Simulation summary

LDA predicts that monoclinic scandium indium sulfide ScInS3 [P21/m, no. 11] (under uniaxial strain of +1.5% in the [010] direction) (remark: without LO-TO splitting) has a maximum zone-center phonon frequency (no LO-TO splitting) of 386 1/cm.